Computed values

1. Ca4AsSeSCl (space group I-4m2), uniaxial [100] strain of +0.5%: DFT-PBEsol (remark: without LO-TO splitting) highest zone-center phonon 227 cm-1
2. TaV2Mo5 (space group I4/mmm): PET-OMat-S (machine-learned potential) (remark: without LO-TO splitting) highest zone-center phonon 270 cm-1
3. Al7As2Sb5 (space group R3m), uniaxial [11-20] strain of +2%: PET-OMAD-S (machine-learned potential) (remark: without LO-TO splitting) highest zone-center phonon 349 cm-1
4. Ca2BiBr (space group R-3m), +2% uniaxial strain along [0001]: SOGGA11 (remark: without LO-TO splitting) highest zone-center phonon 189 cm-1
5. LiTiNO (space group Pmmn): DFT-PBEsol (remark: without LO-TO splitting) highest zone-center phonon 639 cm-1
6. Ta3Ir4Cu (space group Pmmm): hybrid DFT (HSE06) (remark: without LO-TO splitting) highest zone-center phonon 199 cm-1
7. K3H2Cl (space group P-3m1): SevenNet-0 (machine-learned potential) (remark: without LO-TO splitting) highest zone-center phonon 611 cm-1
8. CdCN2 (space group R-3m), +2.4% shear strain between [11-20] and [1-100]: hybrid DFT (HSE06) (remark: without LO-TO splitting) highest zone-center phonon 2058 cm-1
9. ordered PbS0.8Se0.2 (space group C2/m): DFT (r2SCAN) (remark: without LO-TO splitting) highest zone-center phonon 217 cm-1
10. YAlO2S (space group P4mm): MACE-MPA-0 (machine-learned potential) (remark: without LO-TO splitting) highest zone-center phonon 601 cm-1
11. Cu2Si (space group P-62m): AM05 (remark: without LO-TO splitting) highest zone-center phonon 362 cm-1
12. ordered Zr0.5Ti0.5As (space group P-6m2): DFT-PBEsol (remark: without LO-TO splitting) highest zone-center phonon 302 cm-1
13. WPd2 (space group Immm), +1% biaxial strain in the (001) plane: HSEsol (remark: without LO-TO splitting) highest zone-center phonon 236 cm-1
14. Hf2TiS4Se2 (space group Cm): SevenNet-0+D3(BJ) (machine-learned potential) (remark: without LO-TO splitting) highest zone-center phonon 322 cm-1
15. Ir3InAl2 (space group P4/mmm): hybrid DFT (HSE06) (remark: without LO-TO splitting) highest zone-center phonon 430 cm-1
16. Na2SrPbI6 (space group R3): PBEsol+D3 (remark: without LO-TO splitting) highest zone-center phonon 166 cm-1
17. CsSrBiBr6 (space group P312), biaxially strained by +1.6% in the (11-20) plane, cell otherwise fixed: DFT (r2SCAN) (remark: without LO-TO splitting) highest zone-center phonon 156 cm-1
18. Ag2CdVTe4 (space group I-42m), uniaxial ε_[001] = -1.5%, ε⊥ = 0: DFT-PBEsol (remark: without LO-TO splitting) highest zone-center phonon 278 cm-1
19. Sr3InO (space group Pm-3m): SevenNet-l3i5 (machine-learned potential) (remark: without LO-TO splitting) highest zone-center phonon 231 cm-1
20. L12 CrPt3 (space group Pm-3m), +1.5% biaxial strain in the (001) plane: DFT (LDA) (remark: without LO-TO splitting) highest zone-center phonon 204 cm-1
21. K2YO6I (space group Fm-3m), +1% (001) biaxial strain: DFT-PBEsol (remark: without LO-TO splitting) highest zone-center phonon 764 cm-1
22. ordered Sc0.2In0.8N (space group I-4m2): DFT-PBEsol (remark: without LO-TO splitting) highest zone-center phonon 610 cm-1
23. Zn2LaInSi (space group I4mm): PET-OMat-S (machine-learned potential) (remark: without LO-TO splitting) highest zone-center phonon 281 cm-1
24. Ti2Mo2C3 (space group C2/m), biaxially strained by +2.25% in the (001) plane, cell otherwise fixed: DFT (r2SCAN) (remark: without LO-TO splitting) highest zone-center phonon 693 cm-1
25. Ta2O5 (space group Cmmm), at 6 gigapascals: optPBE-vdW (remark: without LO-TO splitting) highest zone-center phonon 878 cm-1
26. PbSc2S4 (space group R-3m): rev-vdW-DF2 (remark: without LO-TO splitting) highest zone-center phonon 337 cm-1
27. Cd2HgSe3 (space group Imm2): DFT (r2SCAN) (remark: without LO-TO splitting) highest zone-center phonon 188 cm-1
28. Cu4AlGaS6 (space group Cm), +1.2% biaxial strain in the (001) plane: DFT-PBEsol (remark: without LO-TO splitting) highest zone-center phonon 428 cm-1
29. MgSeO4 (space group I-4): BLYP (remark: without LO-TO splitting) highest zone-center phonon 718 cm-1
30. NaHg2GaTe4 (space group I-42m): DFT (r2SCAN) (remark: without LO-TO splitting) highest zone-center phonon 202 cm-1
31. Ta2W2Ag (space group I4/mmm), at the lattice parameters of Ta2W2Ru: DFT (r2SCAN) (remark: without LO-TO splitting) highest zone-center phonon 205 cm-1
32. Ga5AlP2As4 (space group R3), uniaxial [1-100] strain of +2.4%: SevenNet-0 (machine-learned potential) (remark: without LO-TO splitting) highest zone-center phonon 364 cm-1